We ran r2SCAN on Ca-Sn co-doped wurtzite GaN with 25% Ca and 25% Sn on the cation sites (zero stress, one Ga24Ca12Sn12N48 special quasirandom structure (SQS)) (remark: the same calculation in r2SCAN+rVV10 missed its lab check; the gap is narrow, which makes responses unsure) and found that its high-frequency dielectric constant perpendicular to the c axis is 6.28 and its extraordinary component of the high-frequency dielectric tensor, E ∥ c is 6.52.
We ran RPBE on As_Si at the Σ11 (113)[1-10] symmetric tilt grain boundary in CaF2-type CoSi2 (one segregated atom for every 0.94 nm² of boundary) (remark: not checked against measurements; the fracture surfaces are metastable) and found that its Rice-Wang strengthening energy per solute atom (positive = strengthening, negative = embrittling), solute in its most stable site on either fracture surface is -1.41 eV.
We ran ωB97M-V//ωB97X-D3(BJ) on gaseous HfCp(OMe)2 (name: (cyclopentadienyl)dimethoxohafnium) (remark: not checked against measurements) and found that its vertical IP is 5.72 eV and its adiabatic ionization energy (AIE) is 5.59 eV.
When a surface Al atom (bonded to 6 Al, and to Cl of the adsorbate; 0.4 Å above the adsorbate-free surface's top heavy atom) beside intact adsorbed MoO2Cl2 on bare Al(111) (coverage 0.91 per nm²) is calculated with RPBE ΔSCF on r2SCAN+rVV10 geometries (remark: its lab check passed, but had no case like this; partly dissociated, with a bond stretched by over 18%; at best metastable, as a reacted form is lower), the E_B(Al 2p3/2) (E_F = 0, calibrated to one experimental line) is 73.14 eV and the aluminum 2p3/2 core-electron binding energy shift (ΔCEBE) from the same level in the substrate is 0.49 eV.
We ran ωB97M-V//ωB97X-D3(BJ) on gaseous ReO2Cl⁻ (anion of: chlorodioxorhenium) and found that its ground-state spin multiplicity (2S + 1) is 2.
When Ge_Co in B20 CoSi (P2_13) is calculated with r2SCAN (remark: not checked against measurements), the lowest eigenvalue of the elastic dipole tensor (positive for lattice expansion) is 11.8 eV, the intermediate eigenvalue of the elastic dipole tensor (positive for lattice expansion) is 11.8 eV and the largest principal value of the elastic dipole tensor (positive for lattice expansion) is 15.4 eV.
We ran CCSD(T) with measured sublimation enthalpies and rev-vdW-DF2's formation energy of the solid on the deposition of NiSi2(s) from Ni(CH2CHCH2)2(g) and 2 SiH2I2(g), releasing 3 C2H2(g), 4 H2(g) and 2 I2(g) and found that its reaction enthalpy at 298 K is 6.74 eV.
We ran LAK ΔSCF on r2SCAN geometries on a metal with a share of the trapped electrons at interstitial H (charge -1; with two electrons trapped on metals) in amorphous In-Ga-O with In:Ga = 2:1 (remark: not checked against measurements; a learned potential made the glass; without the cell's charged background, about 0.2 eV higher per unit of positive charge; some sites may ionize in a larger cell; some sites aren't minima in HSE06; some sites include a lasting rearrangement of the glass; most sites are probably less stable than at charge +1) and found that its average In 3d binding energy shift for 11 sites occupied by In, with respect to the In average in the defect-free film is -0.46 eV, its In 3d CLS (min. of 11 In sites, site BE minus average In BE in the defect-free film) is -1.04 eV and its In 3d BE shift vs. the defect-free film's In mean (highest of 11 sites occupied by In) is -0.15 eV.
When gaseous MoO2Cl2(py) (py: pyridine) is calculated with PBE0-D3(BJ), the electric dipole moment is 7.46 D, the highest occupied molecular orbital (HOMO) energy is -8.39 eV, the calculated HOMO-LUMO separation is 5.20 eV, the E_ZPE is 265.1 kJ mol⁻¹, the entropy at 298 K and standard pressure is 453 J/(mol K) and the wavenumber of the strongest IR-active mode in the harmonic approximation is 394 cm-1.
When an ordered monolayer of the phosphonic acid C4H11O3P (R-PO(OH)2 → RPO3H* + ½ H2, R = butyl) on pristine (0001) facet of Co (areal density 3.81 nm⁻², 1-molecule supercell) is calculated with rev-vdW-DF2 (remark: not checked against measurements), the energy change per molecule on reaction of the gas with the uncoated surface (negative if energy is released) is -1.90 eV, the areal reaction energy ΔE/A (uncoated surface and gas as reference, ΔE < 0 favorable) is -7.2 eV/nm² and the work function of the bare surface is 5.22 eV.
When a neutral O atom interacting with a neutral K atom in vacuum (lowest-energy state found, μ > 0 for K(δ+) polarity) is calculated with scalar-relativistic r2SCAN, the μ(R = 1.4 Å) is 3.18 D, the μ(R = 1.5 Å) is 4.06 D, the μ(R = 1.6 Å) is 4.81 D and the μ(R = 1.8 Å) is 6.09 D.
When [PtCl5(OH)]²⁻ in aqueous solution (singlet octahedral complex) is calculated with B3LYP-D4/C-PCM with no outer waters, the minimum Pt–Cl bond length is 2.369 Å, the longest Pt–Cl bond length is 2.387 Å and the Pt–OH bond length is 2.025 Å.
We ran LAK on r2SCAN geometries on an O atom (bonded to 2 In, 1 Ga and 1 Zn; 2.32 Å from the defect) at interstitial H (charge -1; as a hydroxyl; nearest metals Ga at 2.3 Å, Zn at 2.4 Å, Zn at 2.5 Å, Zn at 2.5 Å and In at 3.1 Å) in amorphous InGaZnO_x (In/Ga/Zn molar ratio 1/1/2) (remark: such values missed their lab check; a learned potential made the glass; it may ionize in a larger cell; metals trap two of the electrons, and in HSE06 such forms are almost never as stable as charge +1) and found that its ¹⁷O quadrupolar coupling constant C_Q is -3.42 MHz.
When Nb dopant on the Hf site at the 180° (100) domain wall in orthorhombic Pca2_1 HfO2 (tetragonal order parameter of equal sign on both sides, polar layers in registry, charge q = +1, defect at (0, 0, 0) referred to the nonpolar parent cell, 51 Å² of wall per defect, wall moves by O shifting within its tetrahedral cation cage) is calculated with LDA on r2SCAN+rVV10 geometries (remark: not checked against measurements; the fixed cell favours places midway through a step; depends on the cell's width; uncorrected for its images' field, which can attract the wall), the energy barrier for the domain wall to step through the defect in the easier direction is 0.483 eV, the activation energy for the domain wall to step through the defect (harder direction) is 0.484 eV, the overall energy barrier for the domain wall to pass the defect, easier direction is 0.483 eV and the highest overall energy barrier for domain-wall motion past the defect in the harder direction is 0.484 eV.
When a neutral Na atom interacting with a neutral Cl atom in vacuum (lowest state identified, spin-unrestricted SCF) is calculated with scalar-relativistic ωB97M-V (remark: unlike r2SCAN's), the N↑ − N↓ at 0.125 Å separation is 2, the N↑ − N↓ at 0.15 Å separation is 2, the N↑ − N↓ at 0.2 Å separation is 2, the N↑ − N↓ at 0.25 Å separation is 2, the N↑ − N↓ at 0.3 Å separation is 2 and the N↑ − N↓ at 0.4 Å separation is 2.
When interstitial C in the Mo(110) subsurface (energetically most favourable site up to 2.15 Å into the slab, at 1.8 C atoms per square nanometre) is calculated with rev-vdW-DF2, the maximum host-atom displacement is 0.73 Å and the elastic energy of the host crystal is 1.42 eV.
When the reaction Ru(CH2CHCHCH2)(PhEt)* → Ru(CH2CHCHCH)(PhEt)* + H* on Ru(0001) precovered with 1.3 PhEt per nm² (1.59 nm² cell, PhEt: ethylbenzene) is calculated with rev-vdW-DF2 (remark: this method missed its lab check on clean surfaces' barriers), the reaction barrier measured from the adsorbed reactant is 0.31 eV, the transition-state energy relative to the gas-phase reactant is -2.30 eV and the transition-state energy relative to that on the clean surface, both referenced to the gas phase is 0.61 eV.
When the reaction OH* + H2 → H* + H2O on amorphous MoO3 with 4.1 OH per nm² (a model of molybdenum's native oxide) (1.46 nm² cell, gas at 10 Pa) is calculated with transition-state theory on HSE06-D3(BJ)//r2SCAN+rVV10 (remark: r2SCAN+rVV10 missed its lab check on barriers; a higher saddle may lie on the way; a lower path may exist; one patch of a glass that a learned potential made), the activation energy of the reaction from the adsorbed state, from the local Arrhenius slope at 250 °C is 1.42 eV, the log10 of the rate constant from the adsorbed state in s⁻¹ at 250 °C is -2.6, the log10 k_r (reverse reaction, k_r in s⁻¹) at 250 °C is 11.9 and the log10 of the probability of reaction per gas-surface collision at 250 °C is -18.5.
We ran r2SCAN on an O atom (bonded to 1 In and 2 Ga; 2.47 Å from the defect) at interstitial H (charge -1; as H on metal; nearest metals In at 1.9 Å, Ga at 2.0 Å, Ga at 2.1 Å, Ga at 2.8 Å and Zn at 3.4 Å) in amorphous InGaZnO_x (In/Ga/Zn molar ratio 4/2/3) (remark: not checked against measurements; a learned potential made the glass; usually not the lowest form at this charge; without the cell's charged background, about 0.2 eV higher per unit of positive charge; with the core hole its sign may differ) and found that its initial-state O 1s core-level shift (CLS) from the mean O binding energy in the defect-free film is -0.33 eV and its initial-state contribution to the O 1s binding energy shift, referenced to the same atom with no defect present is -0.13 eV.
When a single Ru adatom on Ta(100) is calculated with transition-state theory on r2SCAN+rVV10 (remark: this method missed its lab check on barriers), the single-path hopping rate in the most favorable direction at 25 °C is 8.1e-20 s⁻¹, the single-path hopping rate in the most favorable direction at 100 °C is 1.8e-13 s⁻¹, the single-path hopping rate in the most favorable direction at 250 °C is 3.1e-06 s⁻¹ and the single-path hopping rate in the most favorable direction at 400 °C is 0.032 s⁻¹.
We ran scalar-relativistic Hartree-Fock on a neutral Mg atom interacting with a neutral Bi atom in vacuum (lowest state found, E(AB) − E(A) − E(B)) (remark: not checked against measurements; lacks spin-orbit coupling, which matters here) and found that its two-body interaction energy at 1.6 Å separation is 15.23 eV, its two-body interaction energy at 1.8 Å separation is 8.034 eV, its two-body interaction energy at 2 Å separation is 4.221 eV, its two-body interaction energy at 2.2 Å separation is 2.209 eV, its two-body interaction energy at 2.4 Å separation is 0.908 eV and its two-body interaction energy at 2.6 Å separation is 0.283 eV.
We ran ωB97M-V//ωB97X-D3(BJ) on gaseous PH2Et (name: ethylphosphine) (remark: not checked against measurements) and found that its adiabatic ionization energy (AIE) is 8.82 eV.
When the N_O–V_Zn complex in wurtzite ZnO (P6_3mc) (charge +1, spin 1, about C1 symmetry, nucleus: O with 4 Zn at 1.93 to 2.00 Å, 3.18 Å from the atom with the most spin) is calculated with r2SCAN on HSE06 geometries (remark: in a test radical the isotropic part was over 25% off the all-electron value), the ¹⁷O A_iso is -4.65 MHz and the anisotropic part b of the ¹⁷O hyperfine interaction (A∥ = a_iso + 2b) is -1.65 MHz.
We ran PBEsol on tin-doped ZrO2, monoclinic P21/c polymorph, 18.8% cation-site doping (zero stress, one Zr26Sn6O64 special quasirandom structure (SQS)) (remark: not checked against measurements) and found that its relative energy (polar Pca2_1 phase = 0) is -36.7 meV per formula unit.